{"formula": "Ca2BiAs", "sg": "P4/mmm", "xc": "PET-OMat-S (machine-learned potential)", "E_form [eV per atom]": -0.82}
{"formula": "monoclinic Mg2ZnO3", "sg": "C2/c", "xc": "vdW-DF-cx", "remark": "doubtful: it includes the strain energy of another functional's geometry", "E_form [eV per atom]": -2.49}